Calculated properties

[RPBE//r2SCAN+rVV10] rearranged surface-fluorinated m-ZrO₂(1̄11) slab bearing F, with a further 2 F substituted for each of 1.5 O atoms per nm², reaction O(surface) + 2 HF(g) → 2 F(surface) + H2O(g), simulation cell with a 1.33 nm² cross-section parallel to the surface (remark: not checked against measurements; a rebuilt layer, which a real surface needn't reach): mean reaction energy (from zero up to this coverage) = -1.36 eV, mean reaction energy (from 0.8 per nm² up to this coverage) = -2.35 eV